Computed values

Task: estimate the binary-encounter-Bethe (BEB) theory on G0W0 levels//ωB97X-D3(BJ) result for gaseous CF2Cl2 (name: dichlorodifluoromethane) (remark: not checked against measurements).
Answer: 15 eV total electron ionisation (EI) cross-section 0.654 Å², 20 eV total electron ionisation (EI) cross-section 2.48 Å², 30 eV total electron ionisation (EI) cross-section 5.68 Å², 50 eV total electron ionisation (EI) cross-section 8.79 Å², 70 eV total electron ionisation (EI) cross-section 9.76 Å² and 100 eV total electron ionisation (EI) cross-section 9.87 Å²

Q: What does binary-encounter-Bethe (BEB) theory on G0W0 levels//ωB97X-D3(BJ) give for gaseous SnF(OH)3 (name: fluorotrihydroxotin) (remark: not checked against measurements)?
A: The 15 eV total electron ionisation (EI) cross-section is 0.557 Å², the 20 eV total electron ionisation (EI) cross-section is 2.47 Å², the 30 eV total electron ionisation (EI) cross-section is 5.65 Å², the 50 eV total electron ionisation (EI) cross-section is 8.79 Å², the 70 eV total electron ionisation (EI) cross-section is 9.89 Å² and the 100 eV total electron ionisation (EI) cross-section is 10.2 Å².